First-principles data

We ran SevenNet-l3i5 (machine-learned potential) on monoclinic Ru₂RhCo in P2/m and found that its bulk modulus B0 is 243 GPa. When monoclinic Sr₈PtAu in C2/m is calculated with DFT (PBEsol), the bulk modulus B0 is 15 GPa. When orthorhombic BaCaSi in Pnma is calculated with PET-OMAD-S (machine-learned potential), the bulk modulus B0 is 31 GPa. We ran PET-MAD-S 1.6 (machine-learned potential) on tetragonal Mg₂Zr₂Au₂AgZn in P4̄m2 and found that its bulk modulus B0 is 94 GPa. When CsClF2 in C2/m is calculated with PET-MAD-S 1.6+D3(BJ) (machine-learned potential), the bulk modulus B0 is 14 GPa. When trigonal GeGaAsS in P3m1 is calculated with PET-OMAD-S+D3(BJ) (machine-learned potential), the bulk modulus B0 is 42 GPa. We ran DFT (PBEsol) on tetragonal Ti₂TaSi₂ in P4/mbm and found that its bulk modulus B0 is 177 GPa. When orthorhombic MgPb₄S₅ in Immm is calculated with PET-OMAD-S (machine-learned potential), the bulk modulus B0 is 55 GPa. When In2Ga2Sb3As in P3m1 is calculated with DFT (PBEsol), the bulk modulus B0 is 48 GPa. We ran r2SCAN meta-GGA on orthorhombic Y₂Rh₂Cu in Immm and found that its bulk modulus B0 is 117 GPa. We ran PET-OMat-S+D3(BJ) (machine-learned potential) on InGa5Sb5As in P3m1 and found that its bulk modulus B0 is 49 GPa. We ran DFT-LDA on trigonal TeAsF in P3m1 and found that its bulk modulus B0 is 49 GPa. When rhombohedral Ti₂GaN in R3m is calculated with DFT (PBEsol), the bulk modulus B0 is 170 GPa. When Ti2GaN (MAX 211) is measured, the bulk modulus is 189 GPa (anvil cell compression). When NbMo3Pd8 in C2/m is calculated with DFT (PBEsol), the bulk modulus B0 is 244 GPa. When GaAl2BSb4 in Pmm2 is calculated with PET-OMat-S (machine-learned potential), the bulk modulus B0 is 54 GPa. When trigonal CsScCdF₆ in P312 is calculated with DFT (PBEsol), the bulk modulus B0 is 27 GPa. We ran DFT (PBEsol) on trigonal Sr₂PbS₃ in P3̄m1 and found that its bulk modulus B0 is 55 GPa. We ran PET-OMat-S (machine-learned potential) on Rb3TaSeTe3 in R3m and found that its bulk modulus B0 is 11 GPa. We ran PET-MAD-S 1.6 (machine-learned potential) on CdSnSSe in R-3m and found that its bulk modulus B0 is 61 GPa. When orthorhombic YInSe₂ in Amm2 is calculated with r2SCAN meta-GGA, the bulk modulus B0 is 62 GPa. When triclinic NSe₂O in P1̄ is calculated with rVV10, the bulk modulus B0 is 17 GPa. We ran DFT (PBEsol) on Ga6AsP3Sb2 in P1 and found that its bulk modulus B0 is 69 GPa. When B1 caesium bromide is calculated with DFT (PBEsol), the bulk modulus B0 is 13 GPa. As measured, CsBr (Pm-3m) has a bulk modulus of 15.92 GPa. We ran DFT-LDA on cubic Sr₂Au in Fm3̄m and found that its bulk modulus B0 is 31 GPa. We ran DFT (PBEsol) on orthorhombic ordered Mg₀.₂Zn₀.₄Hg₀.₄Te in Imm2 and found that its bulk modulus B0 is 44 GPa. We ran PET-OMAD-S (machine-learned potential) on Cs4TeSe in P4/mmm and found that its bulk modulus B0 is 12 GPa. We ran DFT (PBEsol) on tetragonal Ca₂AgSn in P4/mmm and found that its bulk modulus B0 is 43 GPa. When orthorhombic BeHgZnTe₃ in Imm2 is calculated with PET-OMat-S (machine-learned potential), the bulk modulus B0 is 43 GPa. When Zr4InGeN2 in P-6m2 is calculated with PET-OMat-S (machine-learned potential), the bulk modulus B0 is 135 GPa. We ran PET-OMat-S (machine-learned potential) on rhombohedral LuScAsTe in R3m and found that its bulk modulus B0 is 71 GPa. We ran r2SCAN meta-GGA on orthorhombic ordered Sc₂Se₂.₅S₀.₅ in Fdd2 and found that its bulk modulus B0 is 53 GPa. We ran MACE-MPA-0 (machine-learned potential) on Cs2Pd2CoS4 in Fmmm and found that its bulk modulus B0 is 14 GPa.